reaction Ru(chd)* → Ru(cyclo[CH2CHCHCHCHCH])* + H* on Al-terminated RuAl(100), chd: 1,3-cyclohexadiene by rev-vdW-DF2 (remark: this method puts whole depositions too far uphill) -> reaction energy relative to isolated adsorbed species, without coadsorbate interactions 0.25 eV
monoclinic InGaZnO$_4$ [P2/m], (Zn$_\text{Ga}$ + Si$_\text{Ga}$) complex, Ga and Zn ordered in rows, charge 0, C1 symmetry, local vibrational mode: the highest of 4 by HSE06 at r²SCAN's lattice (remark: its lab check passed, but had no case like this) -> mode frequency (harmonic) 920 1/cm
Cu$_2$O(100) with 5.6 bridging OH/nm² (model of native copper oxide), reaction BuPO3H2 → O2P(OH)Bu* + H* (by O-H scission; BuPO3H2 = butylphosphonic acid), lateral cell area 1.43 nm², under 10 Pa of gas by transition-state theory on r²SCAN+rVV10 (remark: this method missed its lab check on sticking probabilities; a lower path may exist; with estimated vibrations) -> log10 of the pre-exponential factor for the reaction from the adsorbed state in s⁻¹ at 250 °C 12.8, log10(k/s⁻¹) from the adsorbed state at 250 °C 7.8
Y$_3$Al$_5$O$_{12}$ garnet, Ta$_\text{Al}$ defect, lattice site of multiplicity 16 and Wyckoff letter a, bonded to 6 O, bond lengths averaging 1.92 Å by DD-RSH-CAM -> minimum Ta–O interatomic distance in charge state -1 2.02 Å, off-center displacement of Ta (charge state -1) 0.24 Å, minimum Ta–O interatomic distance in charge state -2 2.11 Å, off-center displacement of Ta (charge state -2) 0.28 Å
gaseous IrCp(C2H4)2, name: (cyclopentadienyl)bis(ethylene)iridium by binary-encounter-Bethe (BEB) theory on Hartree-Fock orbitals with an ωB97M-V threshold (remark: not checked against measurements; Hartree-Fock's electronic state may differ from DFT's) -> total cross section for ionization by electron impact at 8 eV 0.109 Å², total cross section for ionization by electron impact at 10 eV 0.728 Å², total cross section for ionization by electron impact at 12 eV 2.20 Å², total cross section for ionization by electron impact at 15 eV 5.06 Å², total cross section for ionization by electron impact at 20 eV 10.7 Å², total cross section for ionization by electron impact at 30 eV 19.1 Å²
amorphous Ni$_{50}$Ta$_{50}$ with one added Ir atom, largest interstitial voids as initial sites, relaxed, arithmetic mean over sites by r²SCAN (remark: this method missed its lab check; a learned potential made the glass; single hops understate the barrier to diffusion) -> smallest single-jump activation barrier 1.70 eV
V_O–N complex near the a-Al$_2$O$_3$/a-InGaZnO$_4$ interface, 2.4 Å into the a-InGaZnO$_4$ from interface 1 by HSE (remark: one site in one model; a nearby site is lower; a lower state of another sort isn't counted; a lower structure may be missing; includes a wider rearrangement of the stack; not checked against measurements) -> binding energy E$_b$ referenced to an isolated N atom, positive for a bound state, with the defect charge unchanged at +2 2.73 eV
gas-phase reaction NCl3 → NCl2 + Cl by a collision-limit estimate on ωB97M-V//PBE0-D3(BJ) (remark: not checked against measurements) -> log10(k∞,max/s⁻¹) at 200 °C 1.0, log10(k∞,max/s⁻¹) at 300 °C 3.8, log10(k∞,max/s⁻¹) at 400 °C 5.8
T-phase (P42/nmc) HfO$_2$ (110) film with 8 layers of metal ions and vacuum on both sides, both surfaces with 2 × (2 F in place of one O) per 26 Å² cell each, indexed to a 3.6 Å × 3.6 Å × 5.2 Å cell by r²SCAN+rVV10 (remark: not checked against measurements; it may have no barrier to the lower form; only metastable) -> average net cation charge from Bader analysis in cation layer 1, counted from the termination with the higher vacuum level 2.76 e, average net cation charge from Bader analysis in cation layer 2, counted from the termination with the higher vacuum level 2.66 e, average net cation charge from Bader analysis in cation layer 3, counted from the termination with the higher vacuum level 2.66 e, average net cation charge from Bader analysis in cation layer 4, counted from the termination with the higher vacuum level 2.66 e, average net cation charge from Bader analysis in cation layer 5, counted from the termination with the higher vacuum level 2.67 e, average net cation charge from Bader analysis in cation layer 6, counted from the termination with the higher vacuum level 2.67 e
cyclo[CCCCHCH(O)CH]_ads → cyclo[CCCCCH(O)CH]_ads + H_ads at the molybdenum (110) surface by harmonic transition-state theory on RPBE//rev-vdW-DF2 -> log10 of the forward rate coefficient in s⁻¹ at 200 °C 5.7, log10 of the forward rate coefficient in s⁻¹ at 300 °C 7.0, log10 of the forward rate coefficient in s⁻¹ at 400 °C 7.9, log10 of the backward rate constant in site⁻¹ s⁻¹ at 300 °C and unit coverages 5.0
Si, Rh$_\text{Si}$ defect, charge 0, spin 1/2, about C3v symmetry, nucleus: Si with 4 Si at 2.35 to 2.36 Å, 7.79 Å from the atom with the most spin, mean of 3 alike by PBEsol on HSE06 geometries (remark: sensitive to the k-mesh) -> integrated spin magnetization in the atom's Voronoi volume 0.015 electrons
AlHMe2 adsorbed on bare Cu(111), coverage 1.14 per nm², intact by r²SCAN+rVV10 (remark: this method missed its lab check; counts from the monomer, though the vapour can be largely dimers) -> E$_{ads}$ (negative for stable adsorption) -1.75 eV
gas-phase reaction Hf(CH3O)(MeCp)2(CH3) + B(OH)(OSiH3)2 → Hf(OB(OSiH3)2)(MeCp)2(CH3) + CH3OH, second reactant: a molecular model of boron's hydroxyl; surface modeled: silica by PW6B95-D3(BJ)//ωB97X-D3(BJ) (remark: not checked against measurements) -> activation enthalpy ΔH‡ at 298 K for the singlet pathway from isolated reactants -6.5 kJ/mol
Ru (0001), bare, tricarbonyl(trimethylenemethane)ruthenium adsorbed on a full inhibitor layer of bis(dimethylamino)dimethylsilane (bound by SiMe2(NMe2)2 → SiC6H17N2* + ½ H2; 1.9 per nm²), 1.57 nm² periodic slab model by rev-vdW-DF2//r²SCAN+rVV10 (remark: not checked against measurements) -> adsorption energy for molecular (undissociated) adsorption, negative if favorable -0.39 eV
H$_2$O$_2$ on the chlorinated rutile TiO$_2$(110) surface carrying 2.6 terminal and 2.6 bridging Cl atoms per nm², coverage 0.87 per nm², reacted: split into OH (on Ti) and OH (on Cl), 1 O-O bond opened by rev-vdW-DF2//r²SCAN+rVV10 (remark: not checked against measurements; depends on the slab's thickness; other products may be lower) -> adsorption energy with surface reaction, referenced to the gas-phase molecule (exothermic negative) -1.95 eV
SiBrI$_2$* → SiBrI* + I* on the Si-terminated TaSi$_2$(10$\bar{1}$2) surface by harmonic transition-state theory on rev-vdW-DF2 (remark: this method missed its lab check on barriers; the surface itself rearranges) -> log10 of the backward rate constant in site⁻¹ s⁻¹ at 300 °C and unit coverages 8.3